Calculated properties

LAK predicts that Pd$_{3}$Be [No. 63] (remark: not checked against measurements) has a Sharvin conductance per unit area through the (001) plane of 0.548 ×10¹⁵ S/m², a Sharvin conductance per unit area through the (100) plane of 0.727 ×10¹⁵ S/m², a Sharvin conductance per unit area through the (010) plane of 0.586 ×10¹⁵ S/m², a Sharvin conductance per unit area through the (110) plane of 0.704 ×10¹⁵ S/m², a Sharvin conductance per unit area through the (101) plane of 0.692 ×10¹⁵ S/m² and a Sharvin conductance per unit area through the (011) plane of 0.539 ×10¹⁵ S/m².

HSE06 hybrid DFT predicts that MoPt2-type WPt$_{2}$ (remark: not checked against measurements) has a Sharvin conductance per unit area through the (001) plane of 0.443 ×10¹⁵ S/m², a Sharvin conductance per unit area through the (100) plane of 1.14 ×10¹⁵ S/m², a Sharvin conductance per unit area through the (010) plane of 0.737 ×10¹⁵ S/m², a Sharvin conductance per unit area through the (110) plane of 1.01 ×10¹⁵ S/m², a Sharvin conductance per unit area through the (101) plane of 1.09 ×10¹⁵ S/m² and a Sharvin conductance per unit area through the (011) plane of 0.685 ×10¹⁵ S/m².